Computed values

According to DFT-PBEsol, an As-for-S substitution (site 3 of 3) in monoclinic TiSnS₂Se₂ [Cm] (1 in every 12 substituted) has a density of states within about 0.4 eV of the Fermi level of 0.319 states/eV per atom. At the v2-sregTM level, a neutral Si-on-Al antisite in trigonal YAlSi [P31m] (54 atoms per supercell) shows a density of states within about 0.4 eV of the Fermi level of 0.415 states/eV per atom. At the DFT-PBEsol level, a neutral Ge-on-Pd antisite in rhombohedral PtPdGe₄ [R3̄m] (24 atoms per supercell) shows a density of states within about 0.4 eV of the Fermi level of 0.418 states/eV per atom. According to DFT-r2SCAN, a Bi-for-Ge substitution in cubic Sc₄Rh₇Ge₆ [Im3̄m] (16.7% Bi-doped) has a density of states within about 0.4 eV of the Fermi level of 0.378 states/eV per atom. At the BEEF-vdW level, a neutral Ge vacancy in tetragonal TaVGe [P4/nmm] (24 atoms per supercell) shows a density of states within about 0.4 eV of the Fermi level of 0.628 states/eV per atom. At the HSE12s level, MAX-phase Nb₂GaC shows a density of states within about 0.4 eV of the Fermi level of 0.339 states/eV per atom. According to optB86b-vdW, Lu substituting for Sn in L12 Ni3Sn [Pm-3m] (1 in 8) has a density of states within about 0.4 eV of the Fermi level of 0.885 states/eV per atom. According to TPSS, hexagonal ordered Hf₀.₅Zr₀.₅ [P6̄m2] (with +3% equibiaxial strain applied parallel to (0001)) has a density of states within about 0.4 eV of the Fermi level of 0.996 states/eV per atom. According to optB86b-vdW, a Si-for-Ge substitution in cubic PuGe₃ [Pm3̄m] (16.7% Si-doped) (remark: not the ground state) has a density of states within about 0.4 eV of the Fermi level of 1.513 states/eV per atom, a spin polarisation near the Fermi level of 61.26 %, a net spin moment of the cell of 9.483 μB and a largest spin moment on one atom of 4.769 μB. According to BEEF-vdW, a Ti-for-vanadium substitution in tetragonal NbVAl₆ [P4/mmm] (1 in every 4 substituted) has a density of states within about 0.4 eV of the Fermi level of 0.264 states/eV per atom. At the MS-PBEl level, an O-for-C substitution (next to 6 Zr) in trigonal ZrTaCSn [P3̄m1] (1 in every 8 substituted) shows a density of states within about 0.4 eV of the Fermi level of 0.405 states/eV per atom. At the DFT-HSE06 level, a P-for-N substitution (site 2 of 2) in hexagonal Hf₄InN₃ [P6₃/mmc] (1 in every 18 substituted) shows a density of states within about 0.4 eV of the Fermi level of 0.196 states/eV per atom. At the DFT (LDA) level, a Br-for-B substitution in cubic Co₂₀Al₃B₆ [Fm3̄m] (1 in every 6 substituted) shows a density of states within about 0.4 eV of the Fermi level of 1.192 states/eV per atom, a spin polarisation near the Fermi level of -38.50 % and a largest spin moment on one atom of 1.138 μB. At the DFT-PBEsol level, a neutral Zr vacancy (site 3 of 3) in Zr5C4N [Immm] (30-atom cell) shows a density of states within about 0.4 eV of the Fermi level of 0.235 states/eV per atom. According to DFT (LDA), orthorhombic Sc₃S₄ [Cmmm] has a density of states within about 0.4 eV of the Fermi level of 0.289 states/eV per atom. According to DFT-HSE06, a Ta-for-Nb substitution (4-fold site) in tetragonal SrNb₅O₈ [P4/m] (1 in every 10 substituted) has a density of states within about 0.4 eV of the Fermi level of 0.124 states/eV per atom. At the r2SCAN+rVV10 level, Y2Fe2CSi2 [C2/m] shows a density of states within about 0.4 eV of the Fermi level of 0.437 states/eV per atom. According to rev-vdW-DF2, SrNi11AuB6 [Cm] has a density of states within about 0.4 eV of the Fermi level of 0.493 states/eV per atom. According to DFT-r2SCAN, a N-for-C substitution (site 2 of 4) in monoclinic NbTi₅C₆ [P2/m] (1 in every 24 substituted) has a density of states within about 0.4 eV of the Fermi level of 0.218 states/eV per atom. At the WC level, monoclinic Ge₆Si₃C [Cm] shows a density of states within about 0.4 eV of the Fermi level of 0.070 states/eV per atom. At the HSEsol level, a neutral Nb vacancy (next to 12 Co, 1 Mo and 3 Nb) in trigonal Nb₃MoCo₈ [P3m1] (36 atoms per supercell) shows a density of states within about 0.4 eV of the Fermi level of 0.530 states/eV per atom, a spin polarisation near the Fermi level of -7.76 %, a net spin moment of the cell of 51.78 μB and a largest spin moment on one atom of 2.170 μB. According to DFT-r2SCAN, orthorhombic Si₂CGe [Pmc2₁] has a density of states within about 0.4 eV of the Fermi level of 0.078 states/eV per atom. According to DFT-PBEsol, a Nb-for-vanadium substitution in tetragonal Sc₂VRh₅B₂ [P4/mbm] (1 in every 4 substituted) has a density of states within about 0.4 eV of the Fermi level of 0.553 states/eV per atom, a spin polarisation near the Fermi level of 27.78 %, a net spin moment of the cell of 2.962 μB and a largest spin moment on one atom of 0.952 μB. According to DFT-r2SCAN, W3Mo13 [Amm2] has a density of states within about 0.4 eV of the Fermi level of 0.593 states/eV per atom. At the DFT-r2SCAN level, hexagonal SrHg₃ [P6₃/mmc] shows a density of states within about 0.4 eV of the Fermi level of 0.476 states/eV per atom. According to DFT-HSE06, Pt2Ni2Cu2Al9 [P3m1] has a density of states within about 0.4 eV of the Fermi level of 0.160 states/eV per atom. According to DFT-PBEsol, trigonal Ca₂Pd₄InSn [P3̄m1] has a density of states within about 0.4 eV of the Fermi level of 0.467 states/eV per atom. At the DFT-PBEsol level, a neutral Si vacancy (next to 3 Hf and 6 Pd) in trigonal HfPdSi [P31m] (27 atoms per supercell) (remark: doubtful: the average over energy may be far from the value at the Fermi level itself, and can even change the other way) shows a density of states within about 0.4 eV of the Fermi level of 0.413 states/eV per atom. At the OFR2 level, trigonal Hf₆PtTe₂ [P31m] shows a density of states within about 0.4 eV of the Fermi level of 0.582 states/eV per atom. At the DFT-r2SCAN level, monoclinic Ti₃AlGa [Cm] shows a density of states within about 0.4 eV of the Fermi level of 0.634 states/eV per atom, a spin polarisation near the Fermi level of -10.19 % and a largest spin moment on one atom of 0.573 μB. According to DFT-r2SCAN, monoclinic Ba₂InTe₄ [P2₁/m] (remark: doubtful) has a density of states within about 0.4 eV of the Fermi level of 0.025 states/eV per atom. According to DFT-PBEsol, Co substituting for Ir in Ca4Ir [Pm-3m] (1 in 8) has a density of states within about 0.4 eV of the Fermi level of 0.700 states/eV per atom.